{"compound": "Cu3AsS4", "space_group": "I-42m", "system": "uniaxially strained by +1% along [100]", "method": "PBEsol", "lowest optical phonon at the zone centre (negative if imaginary) [cm⁻¹]": 76.24}